Task: estimate the RPBE on r2SCAN geometries result for an Au_Ta center in TaN (P-6m2, hexagonal) (remark: not checked against measurements).
Answer: Au impurity formation energy, referenced to bulk Au and bulk Ta 5.37 eV

Task: estimate the PBEsol on r2SCAN geometries result for interstitial Sb in Mo3Si (Pm-3n) (remark: not checked against measurements; it pushes an atom of Si off its site).
Answer: dissolution energy of Sb, referenced to bulk Sb 7.59 eV